Task: estimate the r2SCAN meta-GGA result for Sr3V2S8 (space group R-3m).
Answer: volume 24.4 Å³/atom

Task: estimate the r2SCAN meta-GGA result for orthorhombic SrPt2Be2 (space group #70).
Answer: energy of formation -0.82 eV/atom

Q: What does r2SCAN+rVV10 give for Pb2HgO2IBr (space group Cm)?
A: The nearest neighbours (Hg–O) is 2.05 Å, the nearest neighbours (Pb–O) is 2.34 Å, the nearest neighbours (Hg–Br) is 3.15 Å and the nearest neighbours (Hg–I) is 3.31 Å.

Q: What does r2SCAN meta-GGA give for monoclinic La2ScCrSe6 (space group #14)?
A: The bulk modulus is 68 GPa.